{"formula": "PbCdSn2Se4", "sg": "C2/m", "xc": "GGA-PBEsol", "formation energy [eV per atom]": -0.47}
{"formula": "AlNi4Sb", "sg": "F-43m", "xc": "GGA-PBEsol", "bulk modulus [GPa]": 168}